Simulation summary

clean (111) surface of rhodium, band of the antisymmetric C-H stretch of CH3 bonded to two Rh (one mode per cell) at the reacting site after the step OMe* → O* + CH3* (earlier: OMe is adsorbed alone), simulation cell of 1.0 nm² by PBEsol (remark: not checked against measurements; the product may have lower forms) -> surface-normal component of the infrared intensity per cell 0.0 km/mol
InGaZnO4 in P2/m, Ga on Zn's site next to Zn on Ga's site, with its cations ordered, net spin 1 μB at charge +1 and 0 μB at charge 0, in a metastable form at charge 0 by HISS (remark: such values missed their lab check) -> vertical emission energy for radiative electron capture at charge state +1 1.94 eV, E_abs for hole photoemission to the valence band from q = +1 (vertical) 2.10 eV
isolated Al adatom at the A-type step (square microfacet) of Zr(0001) by transition-state theory on PBEsol (remark: the same calculation in r2SCAN+rVV10 missed its lab check on barriers; only a scale, as the barrier is under 3 kT) -> adatom jump rate per path on the terrace at 25 °C 2.5e+11 s⁻¹, adatom jump rate per path on the terrace at 100 °C 4.3e+11 s⁻¹, adatom jump rate per path on the terrace at 250 °C 8e+11 s⁻¹, adatom jump rate per path on the terrace at 400 °C 1.1e+12 s⁻¹
Si3N4(0001) (β phase, NH2 coverage: 6.0 nm⁻², NH coverage: 6.0 nm⁻²), recoil ejection of N from the surface, PKA: N with 3 N–Si bonds to the surface, depth from topmost atom: 2.10 Å, E_PKA = 13.11 eV, direction: outward normal, cell: 1.50 nm², temperature: 0 K, one trajectory by r²SCAN molecular dynamics -> off-normal angle of the NH trajectory as it gets clear of the surface 18 °, lateral center-of-mass kinetic energy of NH upon detachment from the surface 0.02 eV, ro-vibrational KE of NH upon detachment from the surface 0.66 eV, slab kinetic energy as NH clears the surface 1.49 eV, maximum displacement magnitude among slab atoms when the NH has just cleared the surface 1.10 Å
AlN (aluminum nitride) in P6_3mc, N-site C at a full basal ⟨a⟩ screw dislocation, Burgers vector 1/3⟨11-20⟩, line along ⟨11-20⟩, core structure: shuffle set, in the middle of a six-membered ring, one defect per 12.4 Å of line by r2SCAN (remark: this method missed its lab check in Si) -> segregation energy to the dislocation with E_F at VBM + 0.28 eV, sign chosen so that positive means attraction 3.04 eV, segregation energy to the dislocation with E_F at VBM + 4.6 eV, sign chosen so that positive means attraction 0.75 eV
silanol-terminated SiO2 (α-cristobalite, (101) face) with 4.9 single ≡Si–OH sites per nm², F atom (in a molecule with no bond to the surface; bonded to C; one of 6 alike) of intact adsorbed hexafluoroacetylacetone (enol), surface concentration Γ = 0.61 nm⁻² by PBEsol ΔSCF on r²SCAN+rVV10 geometries (remark: not checked against measurements) -> core-level F 1s binding-energy shift relative to F bonded to C in gaseous Hhfac, a mean over 6 such atoms -0.03 eV
bare Mo(110), one impact of a neutral 25 eV Xe atom, incident along the normal, aimed at a point 0.1 Å from the highest Mo atom, on a line that passes 0.10 Å from Mo at the top and 1.47 Å from Mo 2.1 Å below the top, slab at 0 K by r²SCAN molecular dynamics (remark: one trajectory, not a mean) -> maximum depth d_max of Xe below the topmost host atom (negative above it) -1.34 Å, projectile–Mo distance of closest approach 1.86 Å
Cu(dmap)2 adsorbed on Al/Cu-terminated η2-CuAl(001) (axes b < c < a), dmap: 1-dimethylamino-2-propoxide by optB88-vdW//rev-vdW-DF2 (remark: the same calculation in rev-vdW-DF2 missed its lab check on binding energies) -> harmonic-oscillator adsorption free energy at 10 Pa, 200 °C -3.70 eV, harmonic-oscillator adsorption free energy at 10 Pa, 300 °C -3.39 eV, harmonic-oscillator adsorption free energy at 10 Pa, 400 °C -3.07 eV
clean m-HfO2(001), C atom (bonded to H, 2 C and Hf; one of 5 alike) of intact adsorbed HfCp(NMe2)3, surface concentration Γ = 0.95 nm⁻² by PBEsol ΔSCF on r²SCAN+rVV10 geometries (remark: its lab check passed, but had no case like this; the surface is metastable, as it has a lower form; partly dissociated, with a bond stretched by over 18%; a bond of the surface opens) -> C 1s core ionization energy (relative to the vacuum level of the surface with no adsorbate, calibrated using one experimental peak) 289.70 eV
Zn0.67Mg0.33O (wurtzite), Be content 4.17% of cation sites, σ = 0, Zn30Mg16Be2O48 SQS (one configuration), homogeneous P reversal, wurtzite → h-BN-like → inverted wurtzite by HSE06 on r²SCAN+rVV10 geometries -> computed energy band gap (at the transition state) 3.41 eV
amorphous gallium zinc oxide with an atomic Ga:Zn ratio of 1:2, Zn atom (bonded to 4 O; to 5 O without the defect; 3.69 Å from the defect) at an O vacancy with one H 2.1 Å away (charge +1; as H on metal; the missing O was bonded to 3 Ga; the metals nearest to the vacant site are Ga at 1.9 Å, Ga at 2.2 Å, Ga at 2.4 Å, Zn at 2.6 Å and Zn at 2.7 Å) by r2SCAN (remark: such values missed their lab check; a learned potential made the glass) -> QCC C_Q for Zn-67 16.5 MHz, electric-field-gradient (EFG) asymmetry η 0.42
wurtzite ZnO in P63mc, Ag on Zn's site next to Li on Zn's site, charge -1, spin 1/2, about Cs symmetry by PBEsol on HSE06 geometries -> total spin-up minus spin-down population of the Ag atoms 0.33 electrons, total spin-up minus spin-down population of the Li atoms 0.00 electrons, total spin-up minus spin-down population of the O atoms 0.59 electrons, total spin-up minus spin-down population of the Zn atoms 0.07 electrons
am-In2O3, O atom (bonded to 4 In; 3.70 Å from the defect) at interstitial H (charge -1; as a hydroxyl; nearest metals In at 2.5 Å, In at 2.6 Å, In at 2.6 Å, In at 2.7 Å and In at 3.0 Å) by r2SCAN (remark: not checked against measurements; a learned potential made the glass; it may ionize in a larger cell; metals trap two of the electrons, and in HSE06 such forms are almost never as stable as charge +1; includes a lasting rearrangement of the glass; without the cell's charged background, about 0.2 eV higher per unit of positive charge; with the core hole its sign may differ) -> O 1s binding energy shift in the initial-state approximation, relative to the O mean in the pristine film -0.22 eV, initial-state oxygen 1s core-electron binding energy minus that of the same atom without the defect 0.16 eV
a single In adatom on Pd(111) by PBEsol (remark: the same calculation in r2SCAN+rVV10 missed its lab check on barriers) -> minimum activation energy for surface diffusion by hopping 0.104 eV
amorphous In-Ga-Zn oxide (In:Ga:Zn = 5:1:6), O atom (bonded to 1 In and 3 Zn; 3.17 Å from the defect) at interstitial H (charge -1; as H on metal; nearest metals Zn at 1.7 Å, Zn at 1.9 Å, In at 2.3 Å, Zn at 2.5 Å and Zn at 3.1 Å) by r2SCAN (remark: not checked against measurements; a learned potential made the glass; usually not the lowest form at this charge; includes a lasting rearrangement of the glass; without the cell's charged background, about 0.2 eV higher per unit of positive charge; with the core hole its sign may differ) -> O 1s binding energy shift in the initial-state approximation, relative to the O mean in the pristine film 0.02 eV, initial-state oxygen 1s core-electron binding energy minus that of the same atom without the defect -0.10 eV
In-Ga-Zn oxide (amorphous, 2:1:2 metal atomic ratio), H atom (neighbours Ga at 1.61 Å (which has 3 O), Zn at 1.86 Å (3 O); nearest O at 2.65 and 2.72 Å) at an O vacancy holding one H (charge 0; as H on metal; the missing O was bonded to 2 Ga and 1 Zn; nearest metals Ga at 1.7 Å, Zn at 1.9 Å, Ga at 2.3 Å, Zn at 3.0 Å and In at 3.4 Å) by HSE06 on r²SCAN geometries (remark: a learned potential made the glass; it may ionize in a larger cell; this form is never the stable one in HSE06) -> integrated s spin density within the atom's PAW sphere 0.018 electrons
HfF4(100), ligand transfer F* + SiI4 → I* + SiFI3, which hands I to a top Hf atom (originally bonded to 6 F), 1.52 nm² cell by rev-vdW-DF2//r²SCAN+rVV10 (remark: r2SCAN+rVV10 missed its lab check on barriers) -> energy barrier from the adsorbed state 0.99 eV, transition-state energy relative to the separated reactants 0.50 eV, reverse reaction barrier with the products still adsorbed 0.83 eV
freestanding (100)-oriented Hf0.5Zr0.5O2 thin film 6 cation layers thick, cut from the ferroelectric orthorhombic Pca2_1 phase, polar axis along c, alternating Hf and Zr planes, 2 H2O adsorbed per 26 Å² surface cell on each side by r²SCAN+rVV10 (remark: not checked against measurements; sensitive to the arrangement of H; the k-mesh can miss a band edge) -> electron affinity (EA) based on the bulk conduction band edge, on the face with negative polarisation charge 1.95 eV
Cl transfer to the surface (MoCl4* → MoCl3* + Cl*) on the Si-terminated Mo3Si(110) slab with a preadsorbed Mo layer of 17.7 atoms nm⁻², A = 1.35 nm² by optB88-vdW//rev-vdW-DF2 (remark: the same calculation in rev-vdW-DF2 missed its lab check on clean surfaces' barriers; no saddle, as the path falls straight to the products; a reactant or product has no intact minimum) -> barrier along the proposed path, relative to the gas-phase reactant -7.58 eV
4H-SiC(11-20), clean before adsorbing 0.9 S nm⁻², reaction 1/2 S2(g) → S(surface), cell area 1.07 nm² by RPBE//r²SCAN+rVV10 (remark: r2SCAN+rVV10 missed its lab check on metals) -> average ΔE of reaction over the coverage range from zero to the present coverage -1.73 eV
amorphous In-Ga-Zn oxide (In:Ga:Zn = 1:3:6), O atom (bonded to 1 Ga and 3 Zn; 3.35 Å from the defect) at an O vacancy holding one H (charge +1; as H on metal; the missing O was bonded to 1 Ga and 3 Zn; nearest metals Zn at 1.8 Å, Zn at 1.8 Å, Zn at 2.7 Å, Zn at 2.9 Å and Ga at 2.9 Å) by LAK on r²SCAN geometries (remark: such values missed their lab check; a learned potential made the glass; includes a lasting rearrangement of the glass; the sign means little, as η is near 1) -> nuclear quadrupole coupling constant C_Q of ¹⁷O -2.29 MHz
m-zirconium dioxide, Ni replacing Zr, charge +2, spin 1, about C1 symmetry, nucleus: O with 1 Ni at 2.00 Å and 3 Zr at 2.19 to 2.66 Å, 2.93 Å from the atom with the most spin by r²SCAN on HSE06 geometries (remark: a lower, rearranged state exists) -> ¹⁷O C_Q -5.24 MHz, atomic spin population (Voronoi partitioning) 0.098 electrons
gaseous LaEt(OH), name: ethyl(hydroxo)lanthanum by ωB97M-V//ωB97X-D3(BJ) (remark: not checked against measurements) -> EA (adiabatic) 0.58 eV
OH* → H* + O* on Co/Si-terminated CoSi2(110) by optB88-vdW//rev-vdW-DF2 (remark: not checked against measurements) -> ΔE of reaction with adsorbates at infinite separation -0.60 eV